crystal & case & method & remark & result \\
\hline
an isolated pair of neutral Mn and Sr atoms & lowest electronic state found, spin-unrestricted & scalar-relativistic MP2 & less sure, as one determinant describes the pair poorly; unlike r2SCAN's & difference between the numbers of majority- and minority-spin electrons at 2.2 Å 5; difference between the numbers of majority- and minority-spin electrons at 2.4 Å 7; difference between the numbers of majority- and minority-spin electrons at 2.6 Å 7 \\
an isolated pair of neutral Mg and Ge atoms & lowest electronic state found, spin-unrestricted & scalar-relativistic Hartree-Fock & unlike r2SCAN's & difference between the numbers of majority- and minority-spin electrons at 0.8 Å 2 \\
an isolated pair of neutral As and Cd atoms & lowest electronic state found, spin-unrestricted & scalar-relativistic Hartree-Fock & unlike r2SCAN's & difference between the numbers of majority- and minority-spin electrons at 0.35 Å 3; difference between the numbers of majority- and minority-spin electrons at 2 Å 3; difference between the numbers of majority- and minority-spin electrons at 2.2 Å 3 \\
isolated neutral As–I diatomic system & lowest electronic state found, unrestricted calculation & scalar-relativistic PBE0 & unlike r2SCAN's & difference between the numbers of majority- and minority-spin electrons at 0.35 Å 2; difference between the numbers of majority- and minority-spin electrons at 0.4 Å 2; difference between the numbers of majority- and minority-spin electrons at 0.45 Å 4 \\
isolated neutral Ni–Nb diatomic system & lowest electronic state found, unrestricted calculation & scalar-relativistic LDA & unlike r2SCAN's & difference between the numbers of majority- and minority-spin electrons at 0.6 Å 3 \\
isolated neutral Ne–Al diatomic system & lowest electronic state found, unrestricted calculation & scalar-relativistic Hartree-Fock & unlike r2SCAN's & difference between the numbers of majority- and minority-spin electrons at 0.7 Å 3 \\
isolated neutral Tl–Pb diatomic system & lowest electronic state found, unrestricted calculation & scalar-relativistic Hartree-Fock & unlike r2SCAN's & difference between the numbers of majority- and minority-spin electrons at 2 Å 3 \\
isolated neutral Si–Nb diatomic system & lowest electronic state found, unrestricted calculation & scalar-relativistic r2SCAN & - & difference between the numbers of majority- and minority-spin electrons at 1.8 Å 3; difference between the numbers of majority- and minority-spin electrons at 2 Å 3 \\
an isolated pair of neutral Mo and Sn atoms & lowest electronic state found, spin-unrestricted & scalar-relativistic LDA & unlike r2SCAN's & difference between the numbers of majority- and minority-spin electrons at 0.4 Å 0.00; difference between the numbers of majority- and minority-spin electrons at 0.45 Å 0.00; difference between the numbers of majority- and minority-spin electrons at 1.5 Å 2 \\
isolated neutral Sr–Tc diatomic system & lowest electronic state found, unrestricted calculation & scalar-relativistic LDA & unlike r2SCAN's & difference between the numbers of majority- and minority-spin electrons at 0.35 Å 3 \\
isolated neutral Sc–Ir diatomic system & lowest electronic state found, unrestricted calculation & scalar-relativistic Hartree-Fock & unlike r2SCAN's & difference between the numbers of majority- and minority-spin electrons at 0.3 Å 2 \\
isolated neutral F–Zr diatomic system & lowest electronic state found, unrestricted calculation & scalar-relativistic CCSD(T) & unlike r2SCAN's & difference between the numbers of majority- and minority-spin electrons at 1.1 Å 1; difference between the numbers of majority- and minority-spin electrons at 1.2 Å 1; difference between the numbers of majority- and minority-spin electrons at 1.5 Å 1; difference between the numbers of majority- and minority-spin electrons at 1.6 Å 1 \\